* Pm-3m PdCu3(100) on Pnma SrHfO3(010): r2SCAN+rVV10 with HSE06 band edges (remark: this method failed a lab check: a barrier's change between two metals on one substrate) E<sub>c</sub> − E<sub>F</sub> at the interface 2.61 eV, E<sub>F</sub> − E<sub>v</sub> at the interface 3.14 eV
* yttrium monoselenide/O-terminated diamond (001) interface: r2SCAN with HSE06 band edges (remark: this method failed its lab check) E<sub>c</sub> − E<sub>F</sub> at the interface 3.94 eV, E<sub>F</sub> − E<sub>v</sub> at the interface 1.35 eV